First-principles data

| crystal | system | theory | remark | stable charge state at the a-La2O3 VBM [e] | stable charge state at the CBM of amorphous La2O3 [e] |
|---|---|---|---|---|---|
| oxygen vacancy near the a-La2O3/a-HfO2 interface | at a depth of 3.2 Å in amorphous HfO2 from interface 2, 3-fold coordinated by Hf | HISS | one site in one model; shallow levels aren't counted; a lower structure may be missing | 2 | -2 |
| an O vacancy near the interface of amorphous La2O3 on amorphous SiO2 | 1.5 Å into the amorphous La2O3 from interface 2, at a site bonded to 4 La | r2SCAN meta-GGA | one site in one model; shallow levels aren't counted; a nearby site is lower; a lower state of another sort isn't counted; a lower structure may be missing | 2 | 0.00 |